| crystal | space group | system | theory | remark | result |
|---|---|---|---|---|---|
| 4H-SiC | - | oxygen interstitial defect, 4H stacking, Q = +1 e, electron spin 1/2, symmetry ≈ Cs | DD-PBE0 on HSE06 geometries | - | N↑ − N↓ summed over all C atoms 0.86 electrons; N↑ − N↓ summed over all O atoms 0.05 electrons; N↑ − N↓ summed over all Si atoms 0.08 electrons |
| zinc-blende SiGe | F-43m | interstitial C, an ordered alloy, charge +1, spin 1/2, about C2v symmetry | PBEsol on HSE06 geometries | sensitive to the k-mesh | N↑ − N↓ summed over all C atoms 0.20 electrons; N↑ − N↓ summed over all Ge atoms 0.42 electrons; N↑ − N↓ summed over all Si atoms 0.38 electrons |
| α-quartz SiO₂ | - | oxygen vacancy defect neighboring a carbon atom occupying a silicon lattice site, charge state +1, total spin 1/2, approximate point group C1 | DD-PBE0 on HSE06 geometries | this charge is never the stable one | N↑ − N↓ summed over all C atoms 0.02 electrons; N↑ − N↓ summed over all O atoms 0.26 electrons; N↑ − N↓ summed over all Si atoms 0.72 electrons |
| β-Si₃N₄ | - | carbon interstitial defect, +3 charge state, S = 1/2, symmetry close to Cs | r2SCAN on HSE06 geometries | - | N↑ − N↓ summed over all C atoms 0.55 electrons; N↑ − N↓ summed over all N atoms 0.34 electrons; N↑ − N↓ summed over all Si atoms 0.11 electrons |
| diamond (C) | - | chlorine substitutional, charge -1, spin 1, about C2v symmetry | DD-PBE0 on HSE06 geometries | - | N↑ − N↓ summed over all C atoms 1.63 electrons; N↑ − N↓ summed over all Cl atoms 0.37 electrons |
| monoclinic HfO₂ | - | carbon atom occupying an oxygen lattice site, defect charge +3, S = 1/2, O position (3 × Hf, d_avg = 2.08 Å), ~C1 point symmetry | DD-PBE0 on HSE06 geometries | - | N↑ − N↓ summed over all C atoms 0.54 electrons; N↑ − N↓ summed over all Hf atoms 0.17 electrons; N↑ − N↓ summed over all O atoms 0.29 electrons |
| Si | - | carbon interstitial defect neighboring a tin substitutional, -1 charge state, S = 1/2, symmetry close to Cs | PBEsol on HSE06 geometries | probably depends on the cell's size | N↑ − N↓ summed over all C atoms 0.00 electrons; N↑ − N↓ summed over all Si atoms 0.97 electrons; N↑ − N↓ summed over all Sn atoms 0.03 electrons |
| Si2N2O | Cmc21 | C on N's site next to C on N's site, charge +1, spin 1/2, about C1 symmetry | r2SCAN on HSE06 geometries | this charge is never the stable one | N↑ − N↓ summed over all C atoms 0.85 electrons; N↑ − N↓ summed over all N atoms 0.03 electrons; N↑ − N↓ summed over all O atoms 0.09 electrons; N↑ − N↓ summed over all Si atoms 0.04 electrons |
| HfZrO₄ | Pc, #7 | carbon atom occupying an oxygen lattice site, ferroelectric orthorhombic phase with alternating (001) planes of Hf and Zr, q = +3, S = 1/2, at the O site neighboring 2 Hf and 2 Zr at 2.19 Å on average, near-C1 symmetry | HSE06 | - | N↑ − N↓ summed over all C atoms 0.56 electrons; N↑ − N↓ summed over all Hf atoms 0.09 electrons; N↑ − N↓ summed over all O atoms 0.26 electrons; N↑ − N↓ summed over all Zr atoms 0.09 electrons |